Computed values

Formula; Space group; Functional; Atomic volume [A^3/atom]
rhombohedral TbTl₄Te₅; No. 166; r2SCAN; 34.1